Computed values

Compound  Symmetry  Functional  Result
monoclinic BiRuO4  #7  r²SCAN  Bi 6s orbital occupancy per atom 1.8; occupied Bi 6s band center relative to the valence band maximum -8.74 eV; Bi 6p orbital occupancy per atom 1.2; occupied Bi 6p band center relative to the valence band maximum -4.63 eV; Ru 4d orbital occupancy per atom 5.7; occupied Ru 4d band center relative to the valence band maximum -4.26 eV
tetragonal Zr3Pd4Bi4  #121  r²SCAN  Zr 4d orbital occupancy per atom 2.9; occupied Zr 4d band center relative to the valence band maximum -2.26 eV; Pd 4d orbital occupancy per atom 9.2; occupied Pd 4d band center relative to the valence band maximum -3.70 eV; Bi 6s orbital occupancy per atom 1.7; occupied Bi 6s band center relative to the valence band maximum -11.23 eV
RbNaCeBr6  P-31c  r2SCAN+rVV10  Rb 4p orbital occupancy per atom 6.0; occupied Rb 4p band center relative to the valence band maximum -8.69 eV; Ce 5d orbital occupancy per atom 2.0; Ce 4f orbital occupancy per atom 1.0; occupied Ce 4f band center relative to the valence band maximum -0.52 eV; Br 4p orbital occupancy per atom 5.4
La2TiPd3Sb4  P-4m2  r²SCAN  Pd 4d orbital occupancy per atom 9.4; occupied Pd 4d band centre relative to EF -3.58 eV; Sb 5s orbital occupancy per atom 1.6; occupied Sb 5s band centre relative to EF -10.03 eV; Sb 5p orbital occupancy per atom 3.5; occupied Sb 5p band centre relative to EF -3.64 eV
trigonal KTlTaBr6  #163  r2SCAN+rVV10  K 3p orbital occupancy per atom 6.0; occupied K 3p band center relative to the valence band maximum -14.43 eV; Tl 6s orbital occupancy per atom 2.0; occupied Tl 6s band center relative to the valence band maximum -5.20 eV; Tl 6p orbital occupancy per atom 0.8; Ta 5d orbital occupancy per atom 3.5
tetragonal Ni3P  #86  r²SCAN  Ni 3d orbital occupancy per atom 8.9; occupied Ni 3d band centre relative to EF -2.17 eV; P 3p orbital occupancy per atom 3.8; occupied P 3p band centre relative to EF -6.14 eV
orthorhombic Mg14FeAlO16  #47  r2SCAN+U  Fe 3d orbital occupancy per atom 6.9; occupied Fe 3d band center relative to the valence band maximum -1.68 eV; Al 3p orbital occupancy per atom 0.7; occupied Al 3p band center relative to the valence band maximum -8.17 eV; O 2p orbital occupancy per atom 5.5; occupied O 2p band center relative to the valence band maximum -6.35 eV
tetragonal LaPt2ZnGa  #119  r²SCAN  Zn 3d orbital occupancy per atom 10; occupied Zn 3d band centre relative to EF -7.44 eV; Ga 4s orbital occupancy per atom 1.3; occupied Ga 4s band centre relative to EF -6.87 eV; Ga 4p orbital occupancy per atom 2.3; occupied Ga 4p band centre relative to EF -3.63 eV